Formula, System, Theory, Remark, C_Q(¹¹⁵In) [MHz]
amorphous InGaZnO4 of low density (5.24 g/cm³), "In atom (bonded to 5 O; to 4 O without the defect; 3.75 Å from the defect) at an O vacancy holding one H (charge -1; as H on metal; the missing O was bonded to 1 In, 1 Ga and 1 Zn; nearest metals Zn at 1.6 Å, Ga at 2.1 Å, In at 2.7 Å, In at 3.6 Å and In at 3.7 Å)", HSE06 on r2SCAN geometries, "such values missed their lab check, which had only other elements; a learned potential made the glass; metals trap two of the electrons, and in HSE06 such forms are almost never as stable as charge +1; includes a lasting rearrangement of the glass", -167